crystal & functional & isotropic transverse contraction ratio \\
\hline
hexagonal CrH & r2SCAN meta-GGA & 0.0945 \\